Computed values

At the r2SCAN+rVV10 level, tetragonal mercury indium gallium sulfide HgInGaS4 [I-4] shows a net magnetic moment μ of 0.00 Bohr magnetons per atom. According to DFT-r2SCAN, hexagonal lithium calcium arsenide LiCaAs [P63/mmc] has a high-frequency dielectric constant of 8.08.